Computed values

According to HSE06, TaCo2B4 (Immm, orthorhombic) (remark: without LO-TO splitting) has a highest-frequency Γ mode without LO–TO splitting of 835 cm⁻¹. According to r²SCAN+D3(BJ), Hf2SnS4Se2 (P-3m1, trigonal) (shear strain of +5.4% between the [0001] and [1-100] directions) has an E_strain of 1.501 meV atom⁻¹ and a stress in shear of 0.339 GPa.